Calculated properties

Zr3Ru2Pt in P4/mmm by r²SCAN -> mean Bader charge (Zr) 1.59 e, mean Bader charge (Ru) -1.56 e, mean Bader charge (Pt) -1.66 e
monoclinic RaP3 in C2/m by r2SCAN+rVV10 -> mean Bader charge (Ra) 1.43 e, mean Bader charge (P) -0.48 e
Ag6Zn2Al3 in R-3m by r²SCAN -> mean Bader charge (Ag) -0.41 e, mean Bader charge (Zn) 0.20 e, mean Bader charge (Al) 0.69 e
monoclinic C12H6Br4O4S in C2/c by r2SCAN+rVV10 -> mean Bader charge (C) 0.07 e, mean Bader charge (H) 0.29 e, mean Bader charge (O) -1.29 e, mean Bader charge (S) 2.66 e, mean Bader charge (Br) -0.03 e
orthorhombic Mg3Cs2Te4 in Ibam by r2SCAN+rVV10 -> mean Bader charge (Cs) 0.79 e, mean Bader charge (Mg) 1.60 e, mean Bader charge (Te) -1.60 e
Y2FeGa8 in P4/mmm by r²SCAN -> mean Bader charge (Y) 1.48 e, mean Bader charge (Fe) -0.23 e, mean Bader charge (Ga) -0.34 e
monoclinic Zn2CuMg8 in C2/m by r²SCAN -> mean Bader charge (Mg) 1.34 e, mean Bader charge (Cu) -3.83 e, mean Bader charge (Zn) -3.43 e
orthorhombic Sn3Zr in Cmcm by r²SCAN -> mean Bader charge (Zr) 1.28 e, mean Bader charge (Sn) -0.43 e
tetragonal Al3Zn4AgCa2 in P-4m2 by r²SCAN -> mean Bader charge (Ca) 1.39 e, mean Bader charge (Ag) -0.70 e, mean Bader charge (Zn) -0.97 e, mean Bader charge (Al) 0.60 e
CuMg6CoO8 in P4/mmm by r2SCAN+U -> mean Bader charge (Cu) 1.08 e, mean Bader charge (Mg) 1.75 e, mean Bader charge (Co) 1.34 e, mean Bader charge (O) -1.61 e
tetragonal ordered Hf0.5Ti0.5SiO4 in I-4m2 by r²SCAN -> mean Bader charge (Hf) 2.80 e, mean Bader charge (Ti) 2.42 e, mean Bader charge (Si) 3.32 e, mean Bader charge (O) -1.48 e
GaNaGe2O6 pyroxene by r²SCAN -> mean Bader charge (Na) 0.89 e, mean Bader charge (Ga) 2.05 e, mean Bader charge (Ge) 2.50 e, mean Bader charge (O) -1.32 e
monoclinic AgS2 in P2/c by r²SCAN -> mean Bader charge (Ag) 0.53 e, mean Bader charge (S) -0.26 e
monoclinic NH2TeF5 in P21 by r2SCAN+rVV10 -> mean Bader charge (N) -1.21 e, mean Bader charge (H) 0.47 e, mean Bader charge (Te) 3.65 e, mean Bader charge (F) -0.68 e
tetragonal ordered CaCu2As1.5P0.5 in P-4m2 by r²SCAN -> mean Bader charge (Ca) 1.44 e, mean Bader charge (Cu) 0.07 e, mean Bader charge (As) -0.83 e, mean Bader charge (P) -0.67 e
hexagonal Al3In2FeY3 in P-62m by r²SCAN -> mean Bader charge (Y) 1.55 e, mean Bader charge (Fe) -1.49 e, mean Bader charge (In) -1.78 e, mean Bader charge (Al) 0.14 e
orthorhombic Au2MgCa6 in Immm by r²SCAN -> mean Bader charge (Ca) 1.17 e, mean Bader charge (Mg) -1.79 e, mean Bader charge (Au) -2.61 e
orthorhombic Ca3O6As in Cmc21 by r²SCAN -> mean Bader charge (Ca) 1.61 e, mean Bader charge (As) 2.77 e, mean Bader charge (O) -1.26 e
orthorhombic GaIn2Mg3 in Cmmm by r²SCAN -> mean Bader charge (Mg) 1.46 e, mean Bader charge (In) -1.39 e, mean Bader charge (Ga) -1.59 e
tetragonal RhFeBaAs2 in I-4m2 by r²SCAN -> mean Bader charge (Ba) 1.32 e, mean Bader charge (Fe) 0.58 e, mean Bader charge (Rh) -0.40 e, mean Bader charge (As) -0.75 e
monoclinic HfSrBr6 in C2/m by r2SCAN+rVV10 -> mean Bader charge (Sr) 1.61 e, mean Bader charge (Hf) 2.33 e, mean Bader charge (Br) -0.66 e
hexagonal MoCaN2 in P63/mmc by r²SCAN -> mean Bader charge (Ca) 1.39 e, mean Bader charge (Mo) 1.70 e, mean Bader charge (N) -1.54 e
Ag3TeS3Br in R3m by r2SCAN+rVV10 -> mean Bader charge (Ag) 0.44 e, mean Bader charge (Te) 1.17 e, mean Bader charge (S) -0.64 e, mean Bader charge (Br) -0.57 e
orthorhombic AuBa2Te3 in Cmcm by r2SCAN+rVV10 -> mean Bader charge (Ba) 1.41 e, mean Bader charge (Au) -0.42 e, mean Bader charge (Te) -0.80 e